Formula, Symmetry, System, Functional, Result
Sc4AsSe4, I4/m, "(001) surface, 8.1 Å film", r²SCAN, theoretical bandgap energy 0.0 eV
Cr-Ni-Cu compound CrNi₉Cu₂, P4/mmm, "neutral antisite nickel on the chromium sublattice (Ni_Cr), 48-atom host supercell, chemical potentials taken from the elemental phases", MACE-MPA-0 (machine-learned potential), ΔE_f 0.3 eV
Mg2LaNi9, R-3m, "neutral Mg vacancy, 36-atom cell, from the pure elements", r²SCAN, ΔE_f 2.5 eV
VMoAs4, Cm, "(010) surface, 4.9 Å film", HSE06, theoretical bandgap energy 0.0 eV
BaCrO4, Pnma, "(100) surface, 9.0 Å film", PBEsol, EA 3.1 eV
Sc-Pt-Ga compound Sc₃Pt₂Ga₃, P-62m, -, HSE12, DOS near E_F (about ±0.2 eV) 0.409 states/eV per atom
Zr6GaBi2, P-62m, "neutral Zr vacancy (12-fold site), 27-atom cell", HSE06, DOS near E_F (about ±0.4 eV) 0.523 states/eV per atom
Nb-W compound Nb₅W₃, P4/mmm, -, PET-OMat-S (machine-learned potential), C44 29.39 GPa; isotropic Poisson ratio (VRH) 0.406; longitudinal acoustic velocity (polycrystalline average) 4.659 km s⁻¹; transverse elastic wave velocity in the polycrystal 1.857 km s⁻¹; Debye temperature from elastic wave velocities 241.7 K
Pd-Cu-In compound Pd₄CuIn, C2/m, "neutral palladium vacancy (V_Pd) (next to 3 Cu, 2 In and 7 Pd), 36-atom host supercell, chemical potentials taken from the elemental phases", PET-MAD-S 1.6 (machine-learned potential), ΔE_f 1.2 eV
Y-Ru-Rh compound Y₄Ru₃Rh, P4/mmm, "neutral antisite rhodium on the ruthenium sublattice (Rh_Ru) (site 1 of 3), 32-atom host supercell, chemical potentials taken from the elemental phases", PBEsol, ΔE_f -1.2 eV
LaAuO (lanthanum gold oxide), P4/nmm, -, HSE12s, theoretical bandgap energy 0.3 eV
Y₂ZnMnO₆ (yttrium zinc manganese oxide), C2/m, "neutral zinc vacancy (V_Zn), 40-atom supercell", PBEsol, theoretical largest gap near E_F 1.241 eV; theoretical E_gap (HOMO-LUMO) 0.000 eV
Ir-Co compound IrCo₅, P-62m, "(10-10) facet, film thickness 15.1 Å", HSE06, DOS near E_F (about ±0.2 eV) 0.220 states/eV per atom; degree of spin polarisation around E_F -3.92 %; highest spin magnetic moment among all atomic sites 2.158 Bohr magnetons
Ca-La compound Ca₃La₂, R-3m, "(11-20) facet, film thickness 5.6 Å", HSE06, DOS near E_F (about ±0.2 eV) 1.092 states/eV per atom
WMoS₄ (tungsten molybdenum sulfide), Pc, "2D form, thickness of 2 layers", rev-vdW-DF2, orientationally averaged effective hole mass (harmonic average) 1.071 m0
In₂AlAs₃ (indium aluminum arsenide), P-3m1, -, PBEsol, lowest optical phonon frequency at Γ (imaginary shown as negative) 48.74 1/cm